| compound | method | shortest bond from adsorbate Ti to surface N [Å] | shortest bond from adsorbate Ti to surface Ti [Å] | shortest bond from adsorbate O to surface Ti [Å] | shortest bond from adsorbate N to surface Ti [Å] | longest C-C bond length within the adsorbate [Å] | longest Ti-O bond length within the adsorbate [Å] |
|---|---|---|---|---|---|---|---|
| Ti(CH3CH(CH3)OH)(CH3CH(CH3)O)2(NH) adsorbed on N/Ti-terminated TiN(100) | rev-vdW-DF2 | 1.94 | 2.75 | 2.17 | 2.09 | 1.53 | 2.36 |